Calculated properties

## HfZrO4 (Pc), Ta on Hf's site next to a vacancy of Zr, an ordered alloy, in its lowest form at each charge
r2SCAN meta-GGA results
remark: its two charges lie on unlike sites or axes; not checked against measurements
transition level above valence band (-3/-4): 4.43 eV
pressure coefficient of the transition level's height above the valence band (-3/-4): 16 meV/GPa
pressure coefficient of the transition level's depth below the conduction band (-3/-4): -3 meV/GPa

## thermal (plasma-free) ALD of Ru on Ru(10-15), Ru(chd)(CO)3 + H2O chemistry, doses: 10 Pa for 2 s then 100 Pa for 10 s, with 5 s purges, chd: 1,3-cyclohexadiene
a mean-field microkinetic model on optB88-vdW//rev-vdW-DF2 (worse than guessing on published processes) results
remark: this model missed its lab check; every site acts as a step edge in the model; the precursor already loosens a ligand as it lands; the model has no sink for the precursor's carbon, so any that stays limits growth; unlimited, CVD-like growth from an endless supply of gas, with solid C favoured
net Ru growth per cycle (300 °C): 14000 atoms/nm²
net Ru growth per cycle (400 °C): 14000 atoms/nm²